First-principles data

Compound & Symmetry & System & Theory & Remark & Result \\
\hline
AlRh & #221 & vacancy-assisted gold migration, substitutional on the Rh site, paired with V_Rh & DFT (r2SCAN) & this method missed its lab check; an upper bound & diffusion activation energy at constant vacancy concentration 3.24 eV \\
gas-phase dissociative ionization e⁻ + Hf(NiPr2)(OMe)3 → Hf(OMe)3⁺ + NiPr2 + 2 e⁻ & - & - & PBE0-D3(BJ)//ωB97X-D3(BJ) & not checked against measurements & thermochemical reaction threshold ΔE(0 K) 9.78 eV \\
C & #227 & substitutional germanium paired with a carbon interstitial, charge +1, C1 but nearly Cs symmetry, local vibrational mode: the 3rd highest of 3 found about its light atoms, mostly of atoms other than the defect's C & RPBE at r²SCAN's lattice & - & harmonic vibrational wavenumber 1472 cm-1 \\
HfO2 & Pca21 & Si on Hf's site next to Si on Hf's site, charge +1, spin 1/2, about C1 symmetry, nucleus: O with 1 Si at 1.81 Å and 2 Hf at 2.32 to 2.65 Å, with the most spin & hybrid DFT (HSE06) & a lower, rearranged state exists; the electron may be partly the host's own & p contribution to the site's PAW-sphere spin magnetisation 0.609 electrons \\
gaseous SeMePh & - & name: methyl(phenyl)selenium & G0W0@ωB97X-D3(BJ)//ωB97X-D3(BJ) & - & binding energy of occupied level 7, counted from the highest, with levels of like energy grouped 12.7 eV; binding energy of occupied level 8, counted from the highest, with levels of like energy grouped 13.6 eV; binding energy of occupied level 9, counted from the highest, with levels of like energy grouped 14.5 eV; binding energy of occupied level 10, counted from the highest, with levels of like energy grouped 14.9 eV; binding energy of occupied level 11, counted from the highest, with levels of like energy grouped 15.0 eV; binding energy of occupied level 12, counted from the highest, with levels of like energy grouped 15.3 eV \\
surface reaction Ni(CH3C(O)CHC(CH2)O)(ads) → Ni(ads) + CH3C(O)CHC(CH2)O(ads) on NiAl(100) (Al termination) & - & - & harmonic transition-state theory on optB88-vdW//rev-vdW-DF2 & the same calculation in rev-vdW-DF2 missed its lab check on barriers & log10 of the rate constant of the forward reaction in s⁻¹ at 200 °C 3.5; log10 of the rate constant of the forward reaction in s⁻¹ at 300 °C 5.1; log10 of the rate constant of the forward reaction in s⁻¹ at 400 °C 6.2; common logarithm of the rate constant of the back reaction in s⁻¹ per site, at 300 °C and unit coverages 1.4 \\
Rh & Fm-3m & triangular 6-atom Rh island on the (111) surface, unreconstructed, one layer high on the crystal's own sites, 6×6 cell, bounded by B steps (triangular microfacets) & DFT-PBEsol & - & work function 4.90 eV \\
InP & #216 & phosphorus recoil atom, E_PKA = 14.3 eV, one run, T = 0 K, 144 atoms, CN = 4 (In), initial velocity along [-0.2 -1 -0.57], 29° off the PKA→bonded neighbor vector, impact parameter b = 1.2 Å to In 2.2 Å ahead & r²SCAN molecular dynamics & - & recoil atom kinetic energy after 3.59 fs 13.63 eV; recoil atom kinetic energy after 6.06 fs 12.26 eV; recoil atom kinetic energy after 8.69 fs 9.93 eV; recoil atom kinetic energy after 11.67 fs 7.01 eV; recoil atom kinetic energy after 17.19 fs 5.56 eV; recoil atom kinetic energy after 26.14 fs 6.58 eV \\
PSG with a 1:8 P:Si atomic ratio (modeled as Si32P4O74) & - & one Cl2 molecule, at one cell's bottleneck, in a ring of 9 Si, 1 P and 10 O atoms, centred 2.17 Å from the nearest atom of the undisturbed glass, closest contact Cl to O 2.72 Å, at the transition state & r²SCAN+rVV10 & the glass is a bond-switching model & highest harmonic frequency of the guest (host atoms fixed) 550 cm-1; harmonic wavenumber ν̃ of the 2nd highest guest mode in a rigid glass matrix 220 cm-1; 3rd highest harmonic vibrational wavenumber of the guest in the rigid glass 160 cm-1; ω_harm of the guest (4th highest mode, fixed host) 130 cm-1; ω_harm of the guest (5th highest mode, fixed host) 100 cm-1 \\
elementary reaction SiH3Cl* → SiH2Cl* + H* on Si-terminated WSi2(112) (tetragonal phase) at a preadsorbed Si coverage of 14.5 nm⁻² & - & cell cross-section 1.24 nm^2 & optB88-vdW//rev-vdW-DF2 & the same calculation in rev-vdW-DF2 missed its lab check on clean surfaces' barriers; the surface itself rearranges; the layer rearranges into a lower form than its reference; an adsorbed state may be short-lived; the search may have missed a lower arrangement of the layer & forward activation barrier from the adsorbed reactant 0.33 eV \\
ZrSi2 & #63 & neutral vacancy on the silicon sublattice & PBEsol on r²SCAN geometries & not checked against measurements & defect formation energy with the Si chemical potential set to bulk Si 1.18 eV \\
C-type Sc2O3 & - & fluorine on the oxygen site paired with hydrogen in an interstitial position, charge 0, C1 symmetry, local vibrational mode: the 2nd highest of 3 & PBEsol at r²SCAN's lattice & - & vibrational wavenumber in the harmonic approximation using a cell with 80 sites and a single k point 1215 cm-1 \\
La2O3 (0001) (hexagonal, hydroxylated, 10.0 OH/nm²) & - & reaction O-H* + AlEt3 → O-AlEt2* + C2H6 (first ligand exchange), periodic surface cell, 1.20 nm² & r²SCAN+rVV10 & - & net charge of the reacting O atom from Bader analysis of the transition state -1.46 e; net charge of the reacting H atom from Bader analysis of the transition state 0.53 e; net charge of the reacting Al atom from Bader analysis of the transition state 2.46 e; net charge of the reacting C atom from Bader analysis of the transition state -0.47 e \\
4H-SiC & - & fluorine on the carbon site paired with vanadium on the silicon site, 4H polytype, charge +3, spin 1/2, on the quasi-cubic site of C and the quasi-cubic site of Si, about C1 symmetry, nucleus: F with 1 Si at 1.82 Å, part of the defect, 2.82 Å from the atom with the most spin & r²SCAN on HSE06 geometries & - & spin density integrated over the atom's Voronoi cell 0.004 electrons \\
β-Si3N4 & P63/m & B on Si's site next to a vacancy of N, on the N site with 3 Si neighbours at a mean 1.73 Å, net spin 1 μB at charge -1 and 0 μB at charge -2 & DFT (r2SCAN) & one charge is never the lowest (negative U); the pair isn't bound at some charges; such values missed their lab check & Franck–Condon relaxation energy in charge state -1 after a vertical transition from charge state -2 1.84 eV; Franck–Condon relaxation energy in charge state -2 after a vertical transition from charge state -1 1.79 eV \\
Al at the Σ3 symmetric tilt GB (coherent twin, plane (112), axis [1-10]) in bcc W & - & segregant areal density 1.36 nm^-2 & RPBE & the same calculation in r2SCAN missed its lab check & minimum segregation energy over all sites, relative to the most stable bulk W site (negative if bound) -0.14 eV \\
substitutional fluorine impurity (F_O) in amorphous In-Ga-Zn-O of composition In:Ga:Zn = 2:1:3 & - & taking the place of an O originally bonded to Ga 1.84 Å, Zn 2.00 Å, Ga 2.15 Å, In 2.18 Å & DD-PBE0 & a learned potential made the glass; not checked against measurements; one site in one model & Fermi level, counted upwards from the conduction band minimum, at which the ion takes two electrons and parts into a neutral O vacancy and a distant ion (charge +1) 0.20 eV \\
zincite (ZnO) & - & aluminum on the zinc site paired with copper on the zinc site, charge +1, Cs symmetry, local vibrational mode: the highest of 7, mainly a stretch of O-Al & DFT (r2SCAN) & its lab check passed, but had no case like this & ¹⁶O → ¹⁸O isotope shift of the harmonic frequency for an O atom 1.77 Å from the defect Al atom -20.4 cm-1 \\
hafnon (HfSiO4) & - & fluorine on the oxygen site paired with a vacancy on the hafnium sublattice, charge 0, spin 1/2, about C1 symmetry, nucleus: Hf with 8 O at 2.11 to 2.27 Å, 4.17 Å from the atom with the most spin & r²SCAN on HSE06 geometries & this charge is never the stable one; the isotropic part lacks core polarization & isotropic hyperfine coupling constant of ¹⁷⁷Hf -1.43 MHz; ¹⁷⁷Hf anisotropic hyperfine parameter b (A∥ = a + 2b) 0.16 MHz \\
gaseous Hf(NMe2)(OEt) & - & name: (dimethylamido)(ethoxo)hafnium & G0W0@ωB97X-D3(BJ)//ωB97X-D3(BJ) & not checked against measurements & binding energy of occupied level 1, counted from the highest, with levels of like energy grouped 6.1 eV; binding energy of occupied level 2, counted from the highest, with levels of like energy grouped 8.7 eV; binding energy of occupied level 3, counted from the highest, with levels of like energy grouped 10.8 eV; binding energy of occupied level 4, counted from the highest, with levels of like energy grouped 11.6 eV; binding energy of occupied level 5, counted from the highest, with levels of like energy grouped 13.3 eV; binding energy of occupied level 6, counted from the highest, with levels of like energy grouped 13.7 eV \\
TiC & #225 & beryllium on the titanium site & PBEsol on r²SCAN geometries & not checked against measurements & heat of solution of beryllium (references: bulk Be and bulk Ti) 5.06 eV \\
rearranged form of fluorinated β-Ga2O3(010), with terminal F and bridging F, after replacing 0.7 O per nm² by 2 F each & - & reaction O(surface) + F2(g) → 2 F(surface) + 1/2 O2(g), 1.37 nm² cell & rev-vdW-DF2//r²SCAN+rVV10 & not checked against measurements; a rebuilt layer, which a real surface needn't reach & mean reaction energy between zero coverage and this coverage -3.69 eV \\
bare Ir(111) surface & - & band of the symmetric C-H stretch of CH2 bonded to two C (2 modes per cell) at the reacting site after the step Ru(EtCp)2 → C14H17Ru* + H* (Ru(EtCp)2 dissociates at a C-H bond of an ethyl's CH3), supercell cross-section 1.0 nm² & rev-vdW-DF2 & not checked against measurements; the product may have lower forms & infrared intensity I_⊥ (per cell, field perpendicular to the surface plane) 4.1 km/mol \\
Rh(CH2CHCH2)(CO)2* → Rh(CH2CHCH2)(CO)* + CO* over RhSi(011) in the MnP structure type (b < a < c), Si-terminated, carrying 12.6 Si/nm² & - & cell cross-section 1.58 nm^2 & harmonic transition-state theory on rev-vdW-DF2 & this method missed its lab check on clean surfaces' barriers; the barrier may be too high, as the path starts above the reactants' lowest state; the search may have missed a lower arrangement of the layer; may be too fast, as any rise to the separated fragments isn't counted & log10 of the reactive sticking probability at 300 °C 0.0 \\